formula  symmetry  case  method  remark  result
amorphous ternary oxide containing gallium and zinc in a mole ratio of 1 to 1  -  O atom (bonded to 2 Ga and 1 Zn; 3.69 Å from the defect) at interstitial H (charge -1; as H on metal; nearest metals Zn at 1.6 Å, Ga at 1.8 Å, Zn at 2.4 Å, Ga at 3.0 Å and Zn at 3.1 Å)  HSE06 on r2SCAN geometries  such values missed their lab check; a learned potential made the glass; usually not the lowest form at this charge; the sign means little, as η is near 1  quadrupole coupling C_Q of ¹⁷O 4.09 MHz
Cl_O in amorphous In-Zn oxide (In:Zn = 5:1)  -  mean of the values at the individual sites  HISS + transition-state theory with r2SCAN prefactors  a learned potential made the glass; not checked against measurements; a lower hop is often missed; one hop doesn't show how mobile it is  log10 of the lowest-barrier hop's rate per second (charge +1, Cl moves to another place, at 100 °C) -14.0; log10 of the lowest-barrier hop's rate per second (charge +1, Cl moves to another place, at 250 °C) -6.2; log10 of the lowest-barrier hop's rate per second (charge +1, Cl moves to another place, at 400 °C) -1.9
gas-phase protolysis Cu(iPr-amd) + CH3CH(CH3)OH → Cu(CH3CH(CH3)O) + HiPr-amd  -  HiPr-amd: N,N'-diisopropylacetamidine, iPr-amd: N,N'-diisopropylacetamidinate  collision-limit rate theory on ωB97M-V//ωB97X-D3(BJ)  this method missed its lab check on rates; no saddle was found, and the real rate may be far lower; the pair may be trapped as a complex  log10 of an upper bound on the reaction probability per collision (100 °C, high-pressure limit) -6.8; log10 of an upper bound on the reaction probability per collision (200 °C, high-pressure limit) -5.3; log10 of an upper bound on the reaction probability per collision (300 °C, high-pressure limit) -4.4; log10 of an upper bound on the reaction probability per collision (400 °C, high-pressure limit) -3.7
B at the Ir/TaN coincidence phase boundary, (111) plane of Ir against the N-terminated (0001) plane of WC-type TaN  -  solute occupying the most compressed Ir site, one per 1.02 nm², surface cells matched 16:13, rotated by 13.9°, TaN strained 2.7% and 2.7%  r2SCAN  not checked against measurements; an idealized interface, with no sites tried inside the TaN; the solute relaxes over 1 Å off that site  segregation energy from an interstitial site in bulk Ir (negative if bound) -0.83 eV
bare (111)-oriented Rh  -  band of the in-plane vibration of H bonded to three Rh (the lower in wavenumber of 2 such; one mode per cell) at the reacting site after the step N2H4 → NHNH2* + H* (N2H4 dissociates at a bond to H), in-plane cell area of 1.0 nm²  r2SCAN+rVV10  not checked against measurements; the product may have lower forms  infrared intensity (per cell, field normal to the surface) 0.0 km/mol
O vacancy near the interface of SiO$_2$ on the polar faces of GaN  -  3.0 Å into the amorphous SiO2 from interface 1, the Ga face, (0001), of GaN against SiO2, total charge 0, reaction: among the atoms of Si-Si + a free H atom, a step that breaks Ga-O and forms Si-H  LC-ωPBE  one path at one site in one model; a more direct path may be much lower; the start was held apart, and is no minimum; a doubtful saddle; no saddle lies above both ends; not checked against measurements  forward barrier 0.00 eV
orthorhombic YF3  Pnma  interstitial P  HSE06  -  distance from the P atom to its nearest neighbour, F (charge +5) 1.59 Å; distance from the P atom to its nearest neighbour, F (charge +3) 1.64 Å; distance from the P atom to its nearest neighbour, F (charge +1) 1.77 Å; distance from the P atom to its nearest neighbour, F (charge 0) 1.76 Å; distance from the P atom to its nearest neighbour, F (charge -1) 1.72 Å; distance from the P atom to its nearest neighbour, Y (charge -3) 2.73 Å
monoclinic ZrO2  P21/c  Cr on Zr's site, charge 0, spin 1, about C1 symmetry, nucleus: Zr with 7 O at 2.06 to 2.28 Å, 3.27 Å from the atom with the most spin  HSE06  -  net spin on the atom (in its Voronoi cell) 0.005 electrons; net s spin on the atom (in its PAW sphere) 0.002 electrons; net d spin on the atom (in its PAW sphere) 0.003 electrons